## beta-Ga2O3 in C2/m, In on Ga's site next to Sn on Ga's site, charge +1, on the Ga site with 6 O at 1.94 to 2.07 Å, atom: In with 6 O at 2.06 to 2.23 Å, part of the defect
r2SCAN results
In Bader charge q (ground state): 1.97 e

## RhSi in Pnma, In on Si's site
r2SCAN results
q_Bader(In): 0.69 e
atomic magnetic moment of indium: 0 μB
Ω_rel: 9.1 Å3
minimum In-Rh distance: 2.58 angstrom
minimum In-Si distance: 2.75 angstrom